DFT results

Crystal	Symmetry	System	Functional	N(E) within ~0.4 eV of EF [states/eV per atom]	Spin polarization near EF [%]	net magnetic moment of the simulation cell (spin only) [μ_B]	max. atomic spin moment ms [μ_B]
FeMn₂Ni₇Pt₂	Cmmm, orthorhombic	neutral Ni monovacancy (V_{Ni}) (next to 4 Mn, 4 Ni and 4 Pt), 24-site supercell	HSE	0.314	-28.77	34.72	4.110